First-principles data

Within DFT-PBEsol, interstitial O at the 1/2⟨110⟩ 60° dislocation in Rh (Fm-3m) (Burgers vector 1/2⟨110⟩, line along ⟨110⟩, glide plane (111), one defect per 8.0 Å of line) is found to have a nearest-neighbor distance of O at the dislocation core of 1.94 Å, a Löwdin atomic charge of O at the dislocation core of -0.56 e, a core-centre distance of the minimum-energy site of 4.1 Å and an excess Voronoi volume of its most stable site in the clean dislocation core of 5.1 %.

Within DFT-r2SCAN, O on N's site at the threading mixed (a+c) dislocation in AlN (P63mc) (Burgers vector b = 1/3⟨11-23⟩, ξ ∥ [0001], glide plane (1-100), most stable core structure found, defect spacing of 10.0 Å along the dislocation line) is found to have a dNN(O) at the dislocation core, q = +1 of 1.76 Å, a Löwdin Q(O), core site, charge state +1 of -0.82 e, a lowest-energy site to core center distance (q = +1) of 4.4 Å and a percentage excess in Voronoi volume, in the pristine core, at its preferred site in charge state +1 of 3.4 %.

Interstitial O at the 1/2⟨111⟩ 71° mixed dislocation in Mo (Im-3m) (b = 1/2⟨111⟩, line direction ⟨111⟩, slip plane (110), defect spacing of 8.1 Å along the line) was studied in DFT-PBEsol, where its O nearest-neighbour distance in bulk equals 1.93 Å and its Löwdin charge of O in the bulk equals -0.56 e.